CuWB (No. 63)
functional: PBE
computed bandgap: 0.00 eV

SrNa4P2 (No. 166), gap: HSE06, wavelength: 589, thickness: 500
functional: r2SCAN with independent particles and HSE06's gap, where absorption reaches 1 per μm
absorption onset (α = 1 μm⁻¹): 1.64 eV

BiInCs2 (No. 110)
functional: r2SCAN with spin-orbit coupling
VB-edge spin splitting Δ_v from r2SCAN: 6 meV
r2SCAN spin splitting at the conduction band minimum: 3 meV
r2SCAN VBM valley splitting: 0.000 meV

Fe3CoO6 (No. 33)
functional: r2SCAN
largest atomic magnetic moment: 3.68 μ_B
saturation magnetisation μ_0M_s: 0.00 T
min(E_non-FM) − E_FM: -324 meV per magnetic atom